Simulation summary

r2SCAN+rVV10 run on hydroxylated monoclinic HfO2(-111), with 2.3 terminal OH and 2.3 bridging OH per nm², reaction O-H* + ZrCp(NMe2)3 → O-Zr(C5H5)(NMe2)2* + HNMe2 (first ligand exchange), 1.31 nm² cell finished: d(Zr-O) of the new bond, product = 2.09 angstrom
r2SCAN+rVV10 run on amorphous Ta₂O₅ with 4.7×10¹⁴ OH/cm², reaction O-H* + O-Zr(C5H5)(NMe2)2* → (O)2Zr(C5H5)(NMe2)* + HNMe2 (later ligand exchange; following O-H* + ZrCp(NMe2)3 → O-Zr(C5H5)(NMe2)2* + HNMe2; the grafted Zr is bonded to one O of the surface; one surface proton has also moved), lateral cell area of 1.27 nm² (remark: one patch of a glass that a learned potential made; the starting surface has a lower form) finished: d(Zr-O) of the new bond, product = 2.13 angstrom